Computed values

Compound  Symmetry  System  Theory  Remark  Result
Sc3C4  P4/mnc, No. 128  -  r²SCAN  -  mean on-site interatomic force constant (IFC) for Sc 183 N/m; mean on-site interatomic force constant (IFC) for C 346 N/m
β-ZnP2  -  T = 300 K  r²SCAN  -  cutoff frequency for 50% of the phonon heat transport 47 1/cm; cutoff frequency for 90% of the phonon heat transport 84 1/cm
TaO2  Pbca, No. 61  T = 300 K  r²SCAN  -  lattice contribution to the thermal conductivity parallel to a 10 W/m-K; b-direction phonon thermal conductivity kph 10 W/m-K; lattice thermal conductivity along the c axis 11 W/m-K
ZnVAsO6  P-31c  electrons  r2SCAN with spin–orbit coupling  -  absolute Seebeck coefficient S(T = 600 K) at doping level N = 1e+18 cm⁻³ -677 μV/K; absolute Seebeck coefficient S(T = 600 K) at doping level N = 1e+19 cm⁻³ -479 μV/K; absolute Seebeck coefficient S(T = 600 K) at doping level N = 1e+20 cm⁻³ -288 μV/K; absolute Seebeck coefficient S(T = 600 K) at doping level N = 1e+21 cm⁻³ -141 μV/K
δ-Ni2Al3  -  -  r²SCAN  -  1D u_rms(Ni) at 0 K 0.039 Å; 1D u_rms(Al) at 0 K 0.050 Å
CdZnS2  Pna21  -  r²SCAN  -  electronic dielectric constant 5.42; lattice contribution to the static dielectric constant 3.41; refractive index n 2.33; birefringence magnitude 0.029; R (below Eg) 0.159; electronic contribution to the polarizability 12.7 Å³ per formula unit
Ca3Si2As4  C2/c, No. 15  -  r²SCAN  -  F_vib including zero-point energy at 50 K 36 meV/atom; F_vib including zero-point energy at 100 K 32 meV/atom; F_vib including zero-point energy at 200 K 15 meV/atom; F_vib including zero-point energy at 298 K -12 meV/atom; F_vib including zero-point energy at 600 K -139 meV/atom; F_vib including zero-point energy at 1000 K -365 meV/atom
CuAl3As2Se2  P-4m2  -  r2SCAN with spin–orbit coupling  The undoped crystal's own electrons and holes change the coefficient by 10 μV/K or more up to 10¹⁸ per cm³ at 900 K, and the second set's often at heavier doping and lower temperature too. Those values hang on the gap, and on giving electrons and holes the same relaxation time. r2SCAN usually makes a gap too narrow. HSE06 gives these bands a gap of 1.97 eV  intrinsic Seebeck coefficient along the a axis at 900 K -448 μV/K; thermoelectric power of the undoped crystal parallel to the c axis at 900 K -734 μV/K
CaHf(SO4)3  R3c  -  r²SCAN  without LO-TO splitting  highest optical phonon frequency at Γ 1356 1/cm
MnWF6  R-3  -  r2SCAN+U  without LO-TO splitting  highest optical phonon frequency at Γ 635 1/cm
BaCl2·2H2O  P21/c  holes  HSE06 with spin–orbit coupling  The holes are so heavy that they may hop rather than move in bands, which the calculation assumes  maximum S²σ/τ at room temperature 4.7 ×10¹⁰ W/(m K² s); maximum S²σ/τ at 600 K 6.4 ×10¹⁰ W/(m K² s); maximum S²σ/τ at 900 K 6.8 ×10¹⁰ W/(m K² s)
Y2CoGa8  P4/mmm, No. 123  -  r²SCAN  -  critical temperature for superconductivity with Coulomb parameter μ* = 0.10 1.1 K; critical temperature for superconductivity with Coulomb parameter μ* = 0.16 0.24 K